First-principles data

With optB88-vdW//rev-vdW-DF2, we obtain for the reaction Co(iPr-amd)2(g) + 24 H2O(g) → Co(s) + 12 CO2(g) + 4 HCN(g) + 39 H2(g) (iPr-amd: N,N'-diisopropylacetamidinate) (remark: this method missed its lab check, putting depositions too far uphill) a ZPE-uncorrected reaction energy (electronic energies only) of 19.96 eV, a Gibbs free energy change at 200 °C for gaseous reactants and products each at 1 bar of -4.55 eV, a Gibbs free energy change at 300 °C for gaseous reactants and products each at 1 bar of -8.09 eV and a Gibbs free energy change at 400 °C for gaseous reactants and products each at 1 bar of -11.73 eV.
Calculations on W(C6H6)2(g) + 18 CH3CH2OH(g) → W(s) + 18 CH3CHO(g) + 12 CH4(g) with r²SCAN+rVV10//rev-vdW-DF2 (remark: this method missed its lab check, putting depositions too far uphill) yield a ZPE-uncorrected reaction energy (electronic energies only) of 1.40 eV, a Gibbs free energy change at 200 °C for gaseous reactants and products each at 1 bar of -9.00 eV, a Gibbs free energy change at 300 °C for gaseous reactants and products each at 1 bar of -10.74 eV and a Gibbs free energy change at 400 °C for gaseous reactants and products each at 1 bar of -12.48 eV.
Calculations on the reaction 2 Ni(iPr-amd)2(g) + 7 Al(CH3)3(g) → Ni2Al3(s) + 4 Al(iPr-amd)(CH3)2(g) + 13 CH3(g) (iPr-amd: N,N'-diisopropylacetamidinate) with rev-vdW-DF2 (remark: this method missed its lab check, putting depositions too far uphill) yield a ZPE-uncorrected reaction energy (electronic energies only) of 11.51 eV, a Gibbs free energy change at 200 °C for gaseous reactants and products each at 1 bar of 5.66 eV, a Gibbs free energy change at 300 °C for gaseous reactants and products each at 1 bar of 4.65 eV and a Gibbs free energy change at 400 °C for gaseous reactants and products each at 1 bar of 3.66 eV.
Calculations on the reaction 5 Mo(CO)6(g) + 3/2 Si2Cl6(g) + 9/2 H2(g) → Mo5Si3(s) + 30 CO(g) + 9 HCl(g) with r²SCAN+rVV10//rev-vdW-DF2 (remark: this method missed its lab check, putting depositions too far uphill) yield a ZPE-uncorrected reaction energy (electronic energies only) of 29.84 eV, a Gibbs free energy change at 200 °C for gaseous reactants and products each at 1 bar of 8.89 eV, a Gibbs free energy change at 300 °C for gaseous reactants and products each at 1 bar of 4.88 eV and a Gibbs free energy change at 400 °C for gaseous reactants and products each at 1 bar of 0.93 eV.
Calculations on the reaction Ru(chd)(CO)3(g) + 4/3 O3(g) → Ru(s) + C6H6(g) + 3 CO2(g) + H2O(g) (chd: 1,3-cyclohexadiene) with optB88-vdW//rev-vdW-DF2 (remark: this method missed its lab check, putting depositions too far uphill) yield a ZPE-uncorrected reaction energy (electronic energies only) of -11.16 eV, a Gibbs free energy change at 200 °C for gaseous reactants and products each at 1 bar of -12.69 eV, a Gibbs free energy change at 300 °C for gaseous reactants and products each at 1 bar of -13.02 eV and a Gibbs free energy change at 400 °C for gaseous reactants and products each at 1 bar of -13.34 eV.
With r²SCAN+rVV10//rev-vdW-DF2, we obtain for the reaction 1/2 Al(C2H5)3(g) + 1/2 [Cu(Me-amd)]2(g) → Cu(s) + 1/2 Al(Me-amd)(C2H5)2(g) + 1/2 HMe-amd(g) + 1/2 C2H4(g) (HMe-amd: N,N'-dimethylacetamidine, Me-amd: N,N'-dimethylacetamidinate) (remark: this method missed its lab check, putting depositions too far uphill) a ZPE-uncorrected reaction energy (electronic energies only) of -1.08 eV, a Gibbs free energy change at 200 °C for gaseous reactants and products each at 1 bar of -1.50 eV, a Gibbs free energy change at 300 °C for gaseous reactants and products each at 1 bar of -1.59 eV and a Gibbs free energy change at 400 °C for gaseous reactants and products each at 1 bar of -1.67 eV.
Calculations on the reaction ScCl3(g) + 7 SiHCl3(g) → ScSi(s) + 6 SiCl4(g) + 7/2 H2(g) with RPBE//rev-vdW-DF2 (remark: this method missed its lab check, putting depositions too far uphill) yield a ZPE-uncorrected reaction energy (electronic energies only) of 1.26 eV, a Gibbs free energy change at 200 °C for gaseous reactants and products each at 1 bar of 1.18 eV, a Gibbs free energy change at 300 °C for gaseous reactants and products each at 1 bar of 1.19 eV and a Gibbs free energy change at 400 °C for gaseous reactants and products each at 1 bar of 1.19 eV.
Calculations on the reaction Ni(dmap)2(g) + 2 Al(CH3)3(g) → Ni(s) + 2 Al(dmap)(CH3)2(g) + C2H2(g) + 2 H2(g) (dmap: 1-dimethylamino-2-propoxide) with RPBE//rev-vdW-DF2 (remark: this method missed its lab check, putting depositions too far uphill) yield a ZPE-uncorrected reaction energy (electronic energies only) of -0.64 eV, a Gibbs free energy change at 200 °C for gaseous reactants and products each at 1 bar of -1.95 eV, a Gibbs free energy change at 300 °C for gaseous reactants and products each at 1 bar of -2.16 eV and a Gibbs free energy change at 400 °C for gaseous reactants and products each at 1 bar of -2.37 eV.
Calculations on MoCl5(g) + 39/4 SiH2I2(g) → MoSi2(s) + 5/4 SiCl4(g) + 13/2 SiHI3(g) + 13/2 H2(g) with rev-vdW-DF2 (remark: this method missed its lab check, putting depositions too far uphill) yield a ZPE-uncorrected reaction energy (electronic energies only) of -5.17 eV, a Gibbs free energy change at 200 °C for gaseous reactants and products each at 1 bar of -6.45 eV, a Gibbs free energy change at 300 °C for gaseous reactants and products each at 1 bar of -6.67 eV and a Gibbs free energy change at 400 °C for gaseous reactants and products each at 1 bar of -6.91 eV.
Calculations on the reaction Ti(N(CH3)2)3Cp(g) + 2 SiH3N(CH3)2(g) → TiSi2(s) + CpH(g) + 3 HN(CH3)2(g) + 2 CH3NCH2(g) + 2 H2(g) with optB88-vdW//rev-vdW-DF2 (remark: this method missed its lab check, putting depositions too far uphill) yield a ZPE-uncorrected reaction energy (electronic energies only) of 3.82 eV, a Gibbs free energy change at 200 °C for gaseous reactants and products each at 1 bar of 0.35 eV, a Gibbs free energy change at 300 °C for gaseous reactants and products each at 1 bar of -0.33 eV and a Gibbs free energy change at 400 °C for gaseous reactants and products each at 1 bar of -1.01 eV.
Calculations on the reaction Ir(C2H4)2(acac)(g) + 14 HCOOH(g) → Ir(s) + 23 CO(g) + 29/2 H2(g) + 7 H2O(g) (acac: acetylacetonate) with optB88-vdW//rev-vdW-DF2 (remark: this method missed its lab check, putting depositions too far uphill) yield a ZPE-uncorrected reaction energy (electronic energies only) of 23.60 eV, a Gibbs free energy change at 200 °C for gaseous reactants and products each at 1 bar of -0.43 eV, a Gibbs free energy change at 300 °C for gaseous reactants and products each at 1 bar of -4.55 eV and a Gibbs free energy change at 400 °C for gaseous reactants and products each at 1 bar of -8.69 eV.
With optB88-vdW//rev-vdW-DF2, we obtain for the reaction Ti(N(CH3)2)3Cp(g) + 1/2 Si2H6(g) → TiSi(s) + 3 CH3NCH2(g) + 5/2 C2H4(g) + 1/2 H2(g) (remark: this method missed its lab check, putting depositions too far uphill) a ZPE-uncorrected reaction energy (electronic energies only) of 4.23 eV, a Gibbs free energy change at 200 °C for gaseous reactants and products each at 1 bar of 0.64 eV, a Gibbs free energy change at 300 °C for gaseous reactants and products each at 1 bar of -0.05 eV and a Gibbs free energy change at 400 °C for gaseous reactants and products each at 1 bar of -0.74 eV.
Calculations on the Pt(CH3)2(CO)2/N2O process for Pt, Pt(CH3)2(CO)2(g) + 2 N2O(g) → Pt(s) + 4 CO(g) + 3 H2(g) + 2 N2(g) with optB88-vdW//rev-vdW-DF2 (remark: this method missed its lab check, putting depositions too far uphill) yield a ZPE-uncorrected reaction energy (electronic energies only) of -1.04 eV, a Gibbs free energy change at 200 °C for gaseous reactants and products each at 1 bar of -5.62 eV, a Gibbs free energy change at 300 °C for gaseous reactants and products each at 1 bar of -6.40 eV and a Gibbs free energy change at 400 °C for gaseous reactants and products each at 1 bar of -7.19 eV.
Calculations on the reaction Zr(CH3)2Cp2(g) + 37/6 SiH2Cl2(g) → ZrSi2(s) + CpH(g) + 25/6 SiCl2(g) + 7/2 C2H4(g) + 13/6 H2(g) + 4 HCl(g) with rev-vdW-DF2 (remark: this method missed its lab check, putting depositions too far uphill) yield a ZPE-uncorrected reaction energy (electronic energies only) of 9.89 eV, a Gibbs free energy change at 200 °C for gaseous reactants and products each at 1 bar of 4.46 eV, a Gibbs free energy change at 300 °C for gaseous reactants and products each at 1 bar of 3.37 eV and a Gibbs free energy change at 400 °C for gaseous reactants and products each at 1 bar of 2.30 eV.
With optB88-vdW//rev-vdW-DF2, we obtain for the reaction Co(EtCp)2(g) + 2 SiCl4(g) + 9 H2(g) → CoSi2(s) + 7 C2H4(g) + 8 HCl(g) (remark: this method missed its lab check, putting depositions too far uphill) a ZPE-uncorrected reaction energy (electronic energies only) of 6.77 eV, a Gibbs free energy change at 200 °C for gaseous reactants and products each at 1 bar of 4.06 eV, a Gibbs free energy change at 300 °C for gaseous reactants and products each at 1 bar of 3.38 eV and a Gibbs free energy change at 400 °C for gaseous reactants and products each at 1 bar of 2.74 eV.